Calculated properties

MEAM (force field) predicts that CoPt3 in P4/mmm has a lowest optical phonon at the zone centre (negative if imaginary) of 87.85 cm⁻¹.
DFT (PBEsol) predicts that Pb5SSe2Te2 in C2/m (remark: doubtful: it relaxed to a cell whose proportions differ from the given one's by over 8%) has a lowest optical phonon at the zone centre (negative if imaginary) of 29.17 cm⁻¹.
PET-OMAD-S (machine-learned potential) gives HfMoSi in P-62m a lowest optical phonon at the zone centre (negative if imaginary) of 91.11 cm⁻¹.
DFT (PBEsol) gives RuCo2Ni in R3m a lowest optical phonon at the zone centre (negative if imaginary) of 107.8 cm⁻¹.
DFT (PBEsol) predicts that Ca4S3 in R-3m has a lowest optical phonon at the zone centre (negative if imaginary) of 73.43 cm⁻¹.
DFT (PBEsol) predicts that In3Ga2As4Sb in R3m has a lowest optical phonon at the zone centre (negative if imaginary) of 27.36 cm⁻¹.
PET-OMAD-S (machine-learned potential) predicts that Cs2BaSn2S4 in C2/m has a lowest optical phonon at the zone centre (negative if imaginary) of 21.48 cm⁻¹.
DFT (PBEsol) gives SrCoGe2O6 in C2/c a lowest optical phonon at the zone centre (negative if imaginary) of 74.34 cm⁻¹.
DFT (PBEsol) predicts that MoCo8 in I4/mmm has a lowest optical phonon at the zone centre (negative if imaginary) of 160.3 cm⁻¹.
Stillinger-Weber (force field) gives Zn4STe3 in I-42m a lowest optical phonon at the zone centre (negative if imaginary) of 94.83 cm⁻¹.
PET-OMAD-S (machine-learned potential) gives BaZrP2 in R-3m a lowest optical phonon at the zone centre (negative if imaginary) of 96.11 cm⁻¹.
PET-OMat-S (machine-learned potential) gives YPd2ZnGa2 in P-3m1 a lowest optical phonon at the zone centre (negative if imaginary) of 83.33 cm⁻¹.
PET-OMat-S (machine-learned potential) gives SrCa2Ga in P4/mmm a lowest optical phonon at the zone centre (negative if imaginary) of 55.07 cm⁻¹.
SevenNet-l3i5 (machine-learned potential) predicts that Rb2CaZn2Se4 in C2/m has a lowest optical phonon at the zone centre (negative if imaginary) of 47.67 cm⁻¹.
PET-MAD-S 1.6 (machine-learned potential) predicts that AuPd2InSn2 in P-3m1 has a lowest optical phonon at the zone centre (negative if imaginary) of 38.30 cm⁻¹.
SevenNet-0 (machine-learned potential) gives Ti2Nb2C3N in R-3m a lowest optical phonon at the zone centre (negative if imaginary) of 94.39 cm⁻¹.
BEEF-vdW predicts that CaMg5P4 in P-3m1 has a lowest optical phonon at the zone centre (negative if imaginary) of 77.15 cm⁻¹.
PET-OMat-S (machine-learned potential) predicts that Zr3Ir2RhGa3 in P-62m has a lowest optical phonon at the zone centre (negative if imaginary) of 104.1 cm⁻¹.
PET-OMat-S (machine-learned potential) predicts that MnNi2Ga3 in P4/mmm has a lowest optical phonon at the zone centre (negative if imaginary) of 93.49 cm⁻¹.
DFT (PBEsol) predicts that Ag2HgGeS3Se in Cm has a lowest optical phonon at the zone centre (negative if imaginary) of 21.40 cm⁻¹.
DFT (PBEsol) gives Ta2WMo2 in Fmm2 a lowest optical phonon at the zone centre (negative if imaginary) of 72.36 cm⁻¹.
PET-OMAD-S (machine-learned potential) predicts that WSi3C4 in Cm has a lowest optical phonon at the zone centre (negative if imaginary) of 123.6 cm⁻¹.
DFT (PBEsol) predicts that Hg3ZnSe2Te2 in R3m has a lowest optical phonon at the zone centre (negative if imaginary) of 16.95 cm⁻¹.
DFT (PBEsol) gives Y3NbRu4 in P4/mmm a lowest optical phonon at the zone centre (negative if imaginary) of 55.71 cm⁻¹.
DFT (PBEsol) gives BaMgAu in P-62m a lowest optical phonon at the zone centre (negative if imaginary) of 26.95 cm⁻¹.
DFT (PBEsol) predicts that Ni4Cu4Zn in I4/mmm has a lowest optical phonon at the zone centre (negative if imaginary) of 157.2 cm⁻¹.
PET-OMat-S (machine-learned potential) predicts that CoAu8 in I4/mmm (remark: not the ground state) has a lowest optical phonon at the zone centre (negative if imaginary) of 48.78 cm⁻¹.
DFT (PBEsol) gives MnGaB in Cmmm a lowest optical phonon at the zone centre (negative if imaginary) of 67.46 cm⁻¹.
DFT (PBEsol) gives SrRh2Ga2 in P4/nmm a lowest optical phonon at the zone centre (negative if imaginary) of 49.53 cm⁻¹.
DFT-LDA gives NaIn2I3 in Immm a lowest optical phonon at the zone centre (negative if imaginary) of 12.90 cm⁻¹.
SevenNet-0 (machine-learned potential) predicts that Li2NbO3 in C2/m has a lowest optical phonon at the zone centre (negative if imaginary) of 100.6 cm⁻¹.
PET-MAD-S 1.6 (machine-learned potential) gives AgSn5Sb4 in I4/mmm a lowest optical phonon at the zone centre (negative if imaginary) of 14.91 cm⁻¹.